DFT results

We ran HSE06 on MnScInSe3 (space group No. 63) and found that its calculated least direct gap is 1.87 eV. When RbAuSe (space group No. 51) is calculated with r²SCAN+rVV10 shifted to the HSE06 gap, the calculated onset above band gap is 0.30 eV, the onset of direct absorption at 10 per μm is 2.34 eV, the direct absorption at 589 nm is 0.021 per μm and the efficiency of an ideal solar cell 0.5 μm thick by direct absorption is 16.3 %. When K5Pb24 (space group No. 217) is calculated with r2SCAN, the states at Fermi level with spin-orbit coupling is 0.25 per eV per atom. We ran r2SCAN on KPuSn2F8 (space group No. 2) and found that its electron mass (along a) is 11 m_e. We ran r2SCAN on Li5TaO5 (space group No. 15) and found that its hole mass (at 5° from the normal to the bc plane) is 1.5 m_e and its hole mass (at 5° from c) is 6.6 m_e. When V2Ni5Pt5 (space group No. 12) is calculated with r2SCAN, the states at the Fermi level is 0.90 per eV per atom. When Mg2ZrIn4 (space group No. 139) is calculated with r2SCAN, the reflectance (450 nm) is 62 %, the reflectance (550 nm) is 61 %, the reflectance (633 nm) is 64 % and the reflectance (650 nm) is 63 %. We ran r2SCAN on LuCd3 (space group Cmcm) and found that its shear modulus is 32.2 GPa, its Young's modulus is 83.1 GPa, its Poisson ratio is 0.29, its density is 9.47 g/cm³, its hydrostatic bulk modulus is 65.7 GPa and its universal anisotropy index is 0.56. When NaSr2OsO6 (space group No. 14) is calculated with HSE06, the calculated band gap is 1.10 eV. We ran r2SCAN on Ba2VSe4 (space group No. 11) and found that its mean spins with what they induce (V) is 1 μB. We ran r2SCAN on Sc8Ni2Ir (space group No. 12) and found that its elastic constant (C44) is 36.5 GPa, its elastic constant (C55) is 25.7 GPa, its elastic constant (C66) is 36.1 GPa, its elastic constant (C15) is -2.6 GPa, its elastic constant (C25) is 0.8 GPa and its elastic constant (C35) is -4.1 GPa. We ran r²SCAN+rVV10 on K2MgSiTe4 (space group No. 121) and found that its electron density of states mass is 0.40 m_e, its effective density of conduction states at 300 K is 6.2e+18 per cm³, its distance to the next conduction band is 1.96 eV, its hole mass is 0.90 m_e, its hole density of states mass is 1.4 m_e and its effective density of valence states at 300 K is 4.2e+19 per cm³.